First-principles data

SevenNet-l3i5 (machine-learned potential) gives Ta4NbAu in Amm2 an E_form of 0.01 eV per atom. AM05 predicts that Ag3AuC4N4S4 in P1 (remark: doubtful: it includes the strain energy of another functional's geometry) has an E_form of 0.33 eV per atom. mBEEF predicts that Ta2NbP in Cmcm (remark: doubtful: it includes the strain energy of another functional's geometry) has an E_form of -0.59 eV per atom. SCAN+rVV10 predicts that Ba6Zn2HgIn3 in Immm (remark: doubtful: it includes the strain energy of another functional's geometry) has an E_form of -0.47 eV per atom. SevenNet-0 (machine-learned potential) gives Ru3Ir2Co5 in P3m1 an E_form of 0.11 eV per atom. HSE06 gives ZrAgAl in P-62m (remark: doubtful: it includes the strain energy of another functional's geometry) an E_form of -0.26 eV per atom. r2SCAN predicts that ZrPtPdIn in F-43m has an E_form of -0.87 eV per atom. PBEsol predicts that Ba2InO4 in I4/mmm has an E_form of -2.11 eV per atom. LDA gives Mn3FeB4 in Pm (remark: doubtful: it includes the strain energy of another functional's geometry) an E_form of -0.48 eV per atom. SevenNet-l3i5 (machine-learned potential) predicts that Au3Ag8 in C2/m has an E_form of -0.04 eV per atom. PET-OMat-S+D3(BJ) (machine-learned potential) predicts that Cs4Au2AsP in Amm2 has an E_form of -0.47 eV per atom. PBEsol predicts that HfV2P in Cmcm has an E_form of -0.85 eV per atom.